Simulation summary

Q: What does r²SCAN give for the yttrium scandium selenide Y6ScSe8 (Fm-3m)?
A: The resistivity rise at 300 K is 0.35 % per K, the resistivity at 77 K is 7.0 μΩ cm, the resistivity of 8nm wire along best of three axes at 300 K is 47 μΩ cm, the current weighted mean free path at 300 K is 5.2 nm, the Drude lifetime at 300 K is 7.3 fs and the electronic thermal conductivity by Wiedemann Franz at 300 K is 19 W/(m K).

Q: What does r²SCAN give for the Ca-Mg-Ga compound CaMg5Ga2 (Immm)?
A: The resistivity rise at 300 K is 0.36 % per K, the resistivity at 77 K is 2.4 μΩ cm, the resistivity of 8nm wire along best of three axes at 300 K is 31 μΩ cm, the current weighted mean free path at 300 K is 12 nm, the Drude lifetime at 300 K is 14 fs and the electronic thermal conductivity by Wiedemann Franz at 300 K is 48 W/(m K).

Q: What does r²SCAN give for the nickel phosphide Ni3P (Cmcm)?
A: The resistivity rise at 300 K is 0.38 % per K, the resistivity at 77 K is 1.5 μΩ cm, the resistivity of 8nm wire along best of three axes at 300 K is 15 μΩ cm, the current weighted mean free path at 300 K is 12 nm, the Drude lifetime at 300 K is 26 fs and the electronic thermal conductivity by Wiedemann Franz at 300 K is 65 W/(m K).

Q: What does PBEsol with spin–orbit coupling give for the Mg-Au-In compound Mg4AuIn2 (I4/mmm)?
A: The resistivity rise at 300 K is 0.35 % per K, the resistivity at 77 K is 1.7 μΩ cm, the resistivity of 8nm wire along best of three axes at 300 K is 18 μΩ cm, the current weighted mean free path at 300 K is 15 nm, the Drude lifetime at 300 K is 13 fs and the electronic thermal conductivity by Wiedemann Franz at 300 K is 84 W/(m K).

Q: What does PBEsol with spin–orbit coupling give for Lu4Ir7Ge6 (Im-3m)?
A: The resistivity rise at 300 K is 0.36 % per K, the resistivity at 77 K is 8.1 μΩ cm, the resistivity of 8nm wire along best of three axes at 300 K is 72 μΩ cm, the current weighted mean free path at 300 K is 5.8 nm, the Drude lifetime at 300 K is 15 fs and the electronic thermal conductivity by Wiedemann Franz at 300 K is 15 W/(m K).

Task: estimate the r²SCAN result for the Rh-Ga compound Rh5Ga6 (Immm).
Answer: resistivity rise at 300 K 0.36 % per K, resistivity at 77 K 3.1 μΩ cm, resistivity of 8nm wire along best of three axes at 300 K 21 μΩ cm, current weighted mean free path at 300 K 11 nm, Drude lifetime at 300 K 15 fs and electronic thermal conductivity by Wiedemann Franz at 300 K 40 W/(m K)

Q: What does r²SCAN give for VRh3 (Pm-3m)?
A: The resistivity rise at 300 K is 0.37 % per K, the resistivity at 77 K is 1.3 μΩ cm, the resistivity of 8nm wire along best of three axes at 300 K is 23 μΩ cm, the current weighted mean free path at 300 K is 10 nm, the Drude lifetime at 300 K is 15 fs and the electronic thermal conductivity by Wiedemann Franz at 300 K is 70 W/(m K).

Task: estimate the r²SCAN result for the tantalum oxide TaO (Pm-3m).
Answer: resistivity rise at 300 K 0.38 % per K, resistivity at 77 K 2.9 μΩ cm, resistivity of 8nm wire along best of three axes at 300 K 38 μΩ cm, current weighted mean free path at 300 K 6.6 nm, Drude lifetime at 300 K 8.3 fs and electronic thermal conductivity by Wiedemann Franz at 300 K 36 W/(m K)

Q: What does r²SCAN give for LuGa2 (Imma)?
A: The resistivity rise at 300 K is 0.35 % per K, the resistivity at 77 K is 4.5 μΩ cm, the resistivity of 8nm wire along best of three axes at 300 K is 27 μΩ cm, the current weighted mean free path at 300 K is 6.2 nm, the Drude lifetime at 300 K is 9.0 fs and the electronic thermal conductivity by Wiedemann Franz at 300 K is 29 W/(m K).

Q: What does r²SCAN give for 3R-CaSi2?
A: The resistivity rise at 300 K is 0.41 % per K, the resistivity at 77 K is 3.5 μΩ cm, the resistivity of 8nm wire along best of three axes at 300 K is 61 μΩ cm, the current weighted mean free path at 300 K is 14 nm, the Drude lifetime at 300 K is 27 fs and the electronic thermal conductivity by Wiedemann Franz at 300 K is 17 W/(m K).

Task: estimate the r²SCAN result for A15 SiW3.
Answer: resistivity rise at 300 K 0.37 % per K, resistivity at 77 K 2.1 μΩ cm, resistivity of 8nm wire along best of three axes at 300 K 28 μΩ cm, current weighted mean free path at 300 K 7.3 nm, Drude lifetime at 300 K 9.5 fs and electronic thermal conductivity by Wiedemann Franz at 300 K 52 W/(m K)

Q: What does r²SCAN give for N4OTi8 (P-4m2)?
A: The resistivity rise at 300 K is 0.42 % per K, the resistivity at 77 K is 9.1 μΩ cm, the resistivity of 8nm wire along best of three axes at 300 K is 96 μΩ cm, the current weighted mean free path at 300 K is 2.4 nm, the Drude lifetime at 300 K is 6.7 fs and the electronic thermal conductivity by Wiedemann Franz at 300 K is 8.6 W/(m K).

Task: estimate the r²SCAN result for the Nd-Mg-Ir compound Nd4MgIr (F-43m).
Answer: resistivity rise at 300 K 0.34 % per K, resistivity at 77 K 42 μΩ cm, resistivity of 8nm wire along best of three axes at 300 K 240 μΩ cm, current weighted mean free path at 300 K 2.3 nm, Drude lifetime at 300 K 8.2 fs and electronic thermal conductivity by Wiedemann Franz at 300 K 3.8 W/(m K)

Q: What does PBEsol with spin–orbit coupling give for omega-B2W?
A: The resistivity rise at 300 K is 0.43 % per K, the resistivity at 77 K is 1.3 μΩ cm, the current weighted mean free path at 300 K is 9.9 nm, the Drude lifetime at 300 K is 14 fs, the electronic thermal conductivity by Wiedemann Franz at 300 K is 61 W/(m K) and the plasma energy is 5.5 eV.